Simulation summary

At the r2SCAN+rVV10 level, Li3Ti4PdPt3In3Sn (space group Cm, monoclinic) shows a net spin moment of 0.00 Bohr magnetons per atom.